First-principles data

formula, symmetry, system, method, remark, result
NbS26Ti6V7, P-3, -, r2SCAN meta-GGA, the magnetic order is undecided, magnetic moment per atom 0.3 Bohr magnetons per atom
Sr5In3, I4/mcm, (001) surface, r2SCAN meta-GGA, "on the In side of (001), N next to Sr, H to In and Sr", r2SCAN activation energy for NH3 dissociation from the gas phase 0.06 eV; NH3 dissociation barrier relative to the adsorbed molecule at the r2SCAN level 0.78 eV; ETS for NH3 dissociation in r2SCAN 0.06 eV; final-state energy for NH3 dissociation onto adjacent sites (r2SCAN) -1.05 eV